Task: estimate the rev-vdW-DF2 result for AlH(CH3)F adsorbed on the Al/Rh-terminated RhAl(110) surface.
Answer: ΔE_ZPE upon adsorption 0.03 eV, q_Bader(ads) 0.17 e, ΔΦ (after minus before adsorption) at one adsorbate per 1.01 nm² -0.08 eV and highest harmonic vibrational frequency of the adsorbate 3012 1/cm

Task: estimate the rev-vdW-DF2 result for cyclo[CH2CH2CH2CHCH] adsorbed on Si/Ti-terminated C54-TiSi2(131) (axes a < b < c).
Answer: ΔE_ZPE upon adsorption 0.02 eV, q_Bader(ads) -1.27 e, ΔΦ (after minus before adsorption) at one adsorbate per 1.11 nm² -0.42 eV and highest harmonic vibrational frequency of the adsorbate 2997 1/cm

Task: estimate the rev-vdW-DF2 result for Al(CH3)I2 adsorbed on the Al-terminated Al3Ti(110) surface (remark: some starts fell apart, so it may be short-lived).
Answer: ΔE_ZPE upon adsorption 0 eV, q_Bader(ads) -1.01 e, ΔΦ (after minus before adsorption) at one adsorbate per 1.4 nm² 0.37 eV and highest harmonic vibrational frequency of the adsorbate 3014 1/cm

Q: What does rev-vdW-DF2 give for PhEt adsorbed on Mo(111) (PhEt: ethylbenzene)?
A: The ΔE_ZPE upon adsorption is -0.17 eV, the q_Bader(ads) is -1.14 e, the ΔΦ (after minus before adsorption) at one adsorbate per 1.2 nm² is -0.69 eV and the highest harmonic vibrational frequency of the adsorbate is 3023 1/cm.

Q: What does rev-vdW-DF2 give for CH3NC(CH3)NCH2/δ-Ni2Si(100) (Ni-terminated, axes b < a < c)?
A: The ΔE_ZPE upon adsorption is 0.07 eV, the q_Bader(ads) is -0.86 e, the ΔΦ (after minus before adsorption) at one adsorbate per 1.05 nm² is -1.03 eV and the highest harmonic vibrational frequency of the adsorbate is 3056 1/cm.

Q: What does rev-vdW-DF2 give for SiClF3 adsorbed on Si-terminated IrSi(011) (axes b < a < c)?
A: The ΔE_ZPE upon adsorption is 0.02 eV, the q_Bader(ads) is -0.05 e, the ΔΦ (after minus before adsorption) at one adsorbate per 1.57 nm² is 0.00 eV and the highest harmonic vibrational frequency of the adsorbate is 958 1/cm.

Task: estimate the rev-vdW-DF2 result for CH3NCH2 adsorbed on Mo/N-terminated β-Mo2N(001).
Answer: ΔE_ZPE upon adsorption 0 eV, q_Bader(ads) -0.84 e, ΔΦ (after minus before adsorption) at one adsorbate per 1.08 nm² -0.29 eV and highest harmonic vibrational frequency of the adsorbate 3014 1/cm

Q: What does rev-vdW-DF2 give for WO2I2 adsorbed on Si-terminated t-WSi2(112) (remark: the surface itself rearranges; some starts fell apart, so it may be short-lived)?
A: The ΔE_ZPE upon adsorption is 0.02 eV, the q_Bader(ads) is -1.93 e, the ΔΦ (after minus before adsorption) at one adsorbate per 1.24 nm² is 0.44 eV and the highest harmonic vibrational frequency of the adsorbate is 657 1/cm.

Task: estimate the rev-vdW-DF2 result for adsorbed Al(CH3CH(CH2)CH3)2Cl on the Al–Ir-terminated (110) surface of IrAl (remark: an adsorbate has partly split).
Answer: ΔE_ZPE upon adsorption -0.12 eV, q_Bader(ads) 0.10 e, ΔΦ (after minus before adsorption) at one adsorbate per 1.79 nm² -0.42 eV and highest harmonic vibrational frequency of the adsorbate 3001 1/cm

Task: estimate the rev-vdW-DF2 result for adsorbed Al(N(CH3)2)(CH3)2 on the Al-terminated (110) facet of Al3Ta (remark: some starts fell apart, so it may be short-lived).
Answer: ΔE_ZPE upon adsorption 0.05 eV, q_Bader(ads) -0.79 e, ΔΦ (after minus before adsorption) at one adsorbate per 1.4 nm² -0.34 eV and highest harmonic vibrational frequency of the adsorbate 3005 1/cm

Task: estimate the rev-vdW-DF2 result for SiF3N(CH3)2 adsorbed on Ni/Si-terminated NiSi(111).
Answer: ΔE_ZPE upon adsorption 0.03 eV, q_Bader(ads) -0.05 e, ΔΦ (after minus before adsorption) at one adsorbate per 1.16 nm² -0.84 eV and highest harmonic vibrational frequency of the adsorbate 3033 1/cm

Task: estimate the rev-vdW-DF2 result for CH2CHI on Pt(111).
Answer: ΔE_ZPE upon adsorption 0.03 eV, q_Bader(ads) 0.24 e, ΔΦ (after minus before adsorption) at one adsorbate per 1.29 nm² -0.91 eV and highest harmonic vibrational frequency of the adsorbate 3016 1/cm

Q: What does rev-vdW-DF2 give for HF on the Mo/Si-terminated (110) surface of tetragonal MoSi2?
A: The ΔE_ZPE upon adsorption is 0.03 eV, the q_Bader(ads) is -0.07 e, the ΔΦ (after minus before adsorption) at one adsorbate per 1.25 nm² is -0.02 eV and the highest harmonic vibrational frequency of the adsorbate is 3448 1/cm.

Q: What does rev-vdW-DF2 give for Co(EtCp)2 adsorbed on Si-terminated CoSi2(111)?
A: The ΔE_ZPE upon adsorption is 0.1 eV, the q_Bader(ads) is 0.62 e, the ΔΦ (after minus before adsorption) at one adsorbate per 1.49 nm² is -2.09 eV and the highest harmonic vibrational frequency of the adsorbate is 3145 1/cm.

Task: estimate the rev-vdW-DF2 result for N(CH3)3 adsorbed on the Al/Co-terminated CoAl(110) surface.
Answer: ΔE_ZPE upon adsorption 0.06 eV, q_Bader(ads) -0.09 e, ΔΦ (after minus before adsorption) at one adsorbate per 0.91 nm² -1.20 eV and highest harmonic vibrational frequency of the adsorbate 3017 1/cm

Task: estimate the rev-vdW-DF2 result for CH3NCH2 adsorbed on N-terminated ε-TaN(10-11).
Answer: ΔE_ZPE upon adsorption 0.05 eV, q_Bader(ads) -0.92 e, ΔΦ (after minus before adsorption) at one adsorbate per 1.12 nm² -0.32 eV and highest harmonic vibrational frequency of the adsorbate 3026 1/cm